DFT results

Task: estimate the DFT-LDA result for a sheet of Mo4S5Se2Te (Pm) (3 layers).
Answer: calculated E_gap 0.6 eV

Task: estimate the DFT (PBEsol) result for the (11-20) surface of Y4ZnC2Bi (P-6m2) (7.2 Å film).
Answer: calculated E_gap 0.0 eV

Q: What does DFT (PBEsol) give for the (100) surface of CaAg3In (I4mm) (4.1 Å film)?
A: The calculated E_gap is 0.0 eV.

Task: estimate the hybrid DFT (HSE06) result for a (11-20) film of Rb4BeP2 (about 9 Å thick (on the ordered crystal's own axes), with Cd for the outermost Be).
Answer: calculated E_gap 0.8 eV

Q: What does r2SCAN+D4 give for LuS2 (C2/m)?
A: The calculated E_gap is 2.2 eV.

Q: What does HSE03 give for the (010) surface of Hf3Pt2PdZnIn2 (Amm2) (19.3 Å film)?
A: The calculated E_gap is 0.0 eV.

Q: What does vdW-DF3-opt1 give for CN (Pnnm)?
A: The calculated E_gap is 4.0 eV.

Q: What does DFT (r2SCAN) give for Rh2NiAl (110) (Fm-3m) (10.4 Å film)?
A: The calculated E_gap is 0.0 eV.

Task: estimate the hybrid DFT (HSE06) result for CaLaAsSe (R3m).
Answer: calculated E_gap 1.3 eV

Q: What does hybrid DFT (HSE06) give for CdHg3ZnSe5 (100) (Imm2) (8.5 Å film)?
A: The calculated E_gap is 1.6 eV.

Task: estimate the DFT (PBEsol) result for VNi8 (I4/mmm).
Answer: calculated E_gap 0.0 eV

Task: estimate the PBEsol+D3 result for Mg2SbAsSe6 (R3).
Answer: calculated E_gap 0.8 eV